According to WC, Sr3ZnN2O (P4/mmm) (remark: doubtful: it includes the strain energy of another functional's geometry) has an energy of formation of -1.24 eV/atom.
At the SG4 level, La4Al4SeS (C2/m) shows an energy of formation of -1.10 eV/atom.
At the SevenNet-l3i5 (machine-learned potential) level, ZrMn2Co2Cu (Imm2) (remark: not the ground state) shows an energy of formation of -0.07 eV/atom.
According to PBEsol, TiTaWPt (F-43m) has an energy of formation of -0.39 eV/atom.
At the PET-OMat-S (machine-learned potential) level, Ti2Si3C5 (Imm2) shows an energy of formation of -0.13 eV/atom.
At the PBEsol level, Co4P4SeS3 (R3) shows an energy of formation of -0.67 eV/atom.
At the PET-MAD-S 1.6 (machine-learned potential) level, Na2PbGeTe2Se2 (Fmm2) (remark: doubtful: it relaxed to a cell whose proportions differ from the given one's by over 8%) shows an energy of formation of -0.71 eV/atom.
According to LDA, Sn5Si7 (Cm) (remark: doubtful: it includes the strain energy of another functional's geometry) has an energy of formation of 0.23 eV/atom.
At the SevenNet-l3i5 (machine-learned potential) level, HfTaNbC3 (I4mm) shows an energy of formation of -0.74 eV/atom.
According to PET-MAD-S 1.6 (machine-learned potential), Mg2CuSn (P4/mmm) has an energy of formation of -0.07 eV/atom.
At the r²SCAN level, CsMgP (P4/nmm) shows an energy of formation of -0.78 eV/atom.
According to PBEsol, niobium gallium carbide (R3m) has an energy of formation of -0.61 eV/atom.
At the PBEsol level, In3AsSb2 (I-4m2) shows an energy of formation of -0.10 eV/atom.
According to r2SCAN+D3(BJ), Na2SrOsO6 (Fm-3m) has an energy of formation of -1.68 eV/atom.
At the optPBE-vdW level, TiNiCu2 (P4/nmm) shows an energy of formation of -0.20 eV/atom.
According to SevenNet-0+D3(BJ) (machine-learned potential), ZnAl2SnO6 (P-3m1) has an energy of formation of -2.21 eV/atom.
According to PBEsol, MgPtZnIn (F-43m) has an energy of formation of -0.35 eV/atom.
According to r²SCAN, RbKCu2Se2 (P-3m1) has an energy of formation of -0.80 eV/atom.
At the HSE06 level, Mg2HgZnS4 (P-4m2) (remark: doubtful: it includes the strain energy of another functional's geometry) shows an energy of formation of -1.08 eV/atom.
According to SCAN, ZrTa2 (Fd-3m) has an energy of formation of 0.04 eV/atom.
At the RPA@PBEsol level, 1T-manganese diselenide (P-3m1) (remark: doubtful: it includes the strain energy of another functional's geometry) shows an energy of formation of -0.56 eV/atom. Measurements on MnSe2 (Pa-3) find a formation enthalpy of -180.5 kJ/mol (298 K).
According to r²SCAN, Hf2V3Pt (R-3m) has an energy of formation of -0.48 eV/atom.
According to r2SCAN+SOC, Na4Br2IClF4 (Amm2) has an energy of formation of -1.94 eV/atom.
At the MS1 level, lanthanum yttrium oxide (P21/m) (remark: doubtful: it includes the strain energy of another functional's geometry) shows an energy of formation of -3.63 eV/atom.
At the r²SCAN level, AgTaWMo (Cmm2) shows an energy of formation of 0.27 eV/atom.
At the rMS-RPBEl level, In3NPAs (P3m1) shows an energy of formation of 0.11 eV/atom.
According to SevenNet-l3i5+D3(BJ) (machine-learned potential), HgIn4As4O (R3m) has an energy of formation of -0.21 eV/atom.
At the r2SCAN+rVV10 level, SrCaW2O8 (I-4) shows an energy of formation of -2.91 eV/atom.
At the LDA level, CsKGe2F6 (Pm) (remark: doubtful: it includes the strain energy of another functional's geometry) shows an energy of formation of -2.63 eV/atom.
At the HSE06 level, Al4C2SSe (I-4) (remark: doubtful: it includes the strain energy of another functional's geometry) shows an energy of formation of -0.61 eV/atom.
According to r2SCAN+SOC, Zr3RhIn3Ge2 (P-62m) (remark: doubtful: it includes the strain energy of another functional's geometry) has an energy of formation of -0.51 eV/atom.
According to PBEsol, K2Li2SeTe (P4mm) has an energy of formation of -1.13 eV/atom.